First-principles data

Calculations on V<sub>2</sub>Au (space group C2/m) with r2SCAN yield a DOS near E<sub>F</sub> (about ±0.2 eV) of 0.941 states/eV per atom.
Calculations on eta-Ti<sub>3</sub>N<sub>2</sub> (P = 15 GPa) with HSE12 yield a DOS near E<sub>F</sub> (about ±0.2 eV) of 0.207 states/eV per atom.
With HSE12s+SOC, we obtain for La<sub>3</sub>FeBi (space group R3m) (-2% isotropic strain within the (0001) plane) a DOS near E<sub>F</sub> (about ±0.2 eV) of 0.683 states/eV per atom, a strain energy of 8.177 meV atom⁻¹ and an average in-plane stress (σ<sub>xx</sub> + σ<sub>yy</sub>)/2 (tensile > 0) of -2.377 GPa.
With LDA, we obtain for NiPt<sub>5</sub>Fe<sub>2</sub> (space group I4/mmm) a DOS near E<sub>F</sub> (about ±0.2 eV) of 1.218 states/eV per atom, a spin polarization ratio near the Fermi energy of -54.53 % and a maximum local spin moment of 3.032 μB.
Calculations on MgCuNi<sub>2</sub>C (space group P4/mmm) with MVS yield a DOS near E<sub>F</sub> (about ±0.2 eV) of 0.502 states/eV per atom.
Calculations on Mg3YCu4 (space group P4/mmm) with r2SCAN yield a DOS near E<sub>F</sub> (about ±0.2 eV) of 0.456 states/eV per atom.
With SCAN, we obtain for indium monotelluride-II ([001], [110] shear strain component = +4.5%) a DOS near E<sub>F</sub> (about ±0.2 eV) of 0.467 states/eV per atom and an avg. Fermi velocity v<sub>F</sub> of 9.850 10⁵ m/s.
With PBEsol, we obtain for Ru<sub>2</sub>Al<sub>3</sub> (space group I4/mmm) (uniaxially strained by +1% along [100]) a DOS near E<sub>F</sub> (about ±0.2 eV) of 0.276 states/eV per atom, a strain energy of 1.080 meV atom⁻¹ and a σ<sub>uniaxial</sub> (tensile > 0) of 2.614 GPa.
Calculations on In4N2PAs (space group Pm) (+4.5% shear strain between [010] and [001]) with HSE06 yield a DOS near E<sub>F</sub> (about ±0.2 eV) of 0.092 states/eV per atom, a strain energy of 4.082 meV atom⁻¹ and a stress in shear of 1.485 GPa.
With HISS, we obtain for NiAs-type titanium monoselenide (+2% isotropic strain within the (11-20) plane) a DOS near E<sub>F</sub> (about ±0.2 eV) of 0.262 states/eV per atom and an average in-plane stress (σ<sub>xx</sub> + σ<sub>yy</sub>)/2 (tensile > 0) of 4.449 GPa.
With MS2, we obtain for Rh2MnAl (space group P4/mmm) a DOS near E<sub>F</sub> (about ±0.2 eV) of 0.533 states/eV per atom, an avg. Fermi velocity v<sub>F</sub> of 3.090 10⁵ m/s, a spin polarization ratio near the Fermi energy of 49.22 % and a maximum local spin moment of 3.591 μB.
With rVV10, we obtain for Sn<sub>3</sub>S<sub>4</sub>Te<sub>2</sub> (space group P3m1) a DOS near E<sub>F</sub> (about ±0.2 eV) of 0.386 states/eV per atom.
Calculations on In5N4P (space group R3m) (at 10 GPa) with PBEsol yield a DOS near E<sub>F</sub> (about ±0.2 eV) of 0.060 states/eV per atom.
Calculations on Mg3Au2In (space group P4/mmm) with r2SCAN+SOC yield a DOS near E<sub>F</sub> (about ±0.2 eV) of 0.255 states/eV per atom.
Calculations on RuAg<sub>4</sub> (space group R-3m) with optB88-vdW yield a DOS near E<sub>F</sub> (about ±0.2 eV) of 0.700 states/eV per atom, a spin polarization ratio near the Fermi energy of -0.55 % and a maximum local spin moment of 0.829 μB.
Calculations on Ir3Zn (space group Cmmm) with r2SCAN+SOC yield a DOS near E<sub>F</sub> (about ±0.2 eV) of 0.834 states/eV per atom and an avg. Fermi velocity v<sub>F</sub> of 4.050 10⁵ m/s.
With r2SCAN-L, we obtain for CaCu (space group Cmcm) (on the lattice of CaAu) a DOS near E<sub>F</sub> (about ±0.2 eV) of 0.556 states/eV per atom and an avg. Fermi velocity v<sub>F</sub> of 5.487 10⁵ m/s.
With MS2, we obtain for LaNiBi<sub>2</sub> (space group P4/nmm) a DOS near E<sub>F</sub> (about ±0.2 eV) of 0.653 states/eV per atom.
Calculations on Sc2N (space group P63mc) (+2.4% biaxial strain in the (11-20) plane) with HSE06 yield a DOS near E<sub>F</sub> (about ±0.2 eV) of 0.549 states/eV per atom, a strain energy of 12.99 meV atom⁻¹ and an average in-plane stress (σ<sub>xx</sub> + σ<sub>yy</sub>)/2 (tensile > 0) of 5.211 GPa.
Calculations on TaTiW<sub>2</sub> (space group Imm2) with PBEsol yield a DOS near E<sub>F</sub> (about ±0.2 eV) of 0.897 states/eV per atom, an avg. Fermi velocity v<sub>F</sub> of 4.293 10⁵ m/s, a Voigt–Reuss–Hill shear modulus of 81.64 GPa, a Hill Young's modulus E<sub>H</sub> of 218.7 GPa, a free-carrier plasma energy averaged over all directions of 5.996 eV and a directionally averaged resistivity–mean free path product of 7.238 10⁻¹⁶ Ω m².
Calculations on MgZr3N (space group Pmmm) (-3.6% biaxial strain in the (100) plane, other dimensions held) with HISS yield a DOS near E<sub>F</sub> (about ±0.2 eV) of 0.334 states/eV per atom, a strain energy of 48.03 meV atom⁻¹ and an average in-plane stress (σ<sub>xx</sub> + σ<sub>yy</sub>)/2 (tensile > 0) of -12.32 GPa.
Calculations on B2 CoFe (space group Pm-3m) with HLE17 yield a DOS near E<sub>F</sub> (about ±0.2 eV) of 0.704 states/eV per atom, an avg. Fermi velocity v<sub>F</sub> of 4.211 10⁵ m/s, a spin polarization ratio near the Fermi energy of -68.53 % and a maximum local spin moment of 2.954 μB. Measurements on it find an ordered moment of 2.9 μB (for Fe, ordered alloy, neutron diffraction and magnetometer).
With GW (G0W0@PBE), we obtain for rock-salt VC (space group Fm-3m) (+3.38% shear strain between [110] and [001]) a DOS near E<sub>F</sub> (about ±0.2 eV) of 0.476 states/eV per atom and an avg. Fermi velocity v<sub>F</sub> of 5.535 10⁵ m/s.
Calculations on Ru<sub>3</sub>Pd<sub>3</sub>Ge<sub>2</sub>Si (space group Amm2) with PBEsol yield a DOS near E<sub>F</sub> (about ±0.2 eV) of 0.681 states/eV per atom, a Voigt–Reuss–Hill shear modulus of 55.89 GPa, a Hill Young's modulus E<sub>H</sub> of 154.0 GPa, a polycrystalline Poisson's ratio ν (Hill average) of 0.378, a longitudinal sound speed in the polycrystalline material of 5.242 km s⁻¹ and an aggregate shear-wave velocity V<sub>S</sub> of 2.324 km s⁻¹.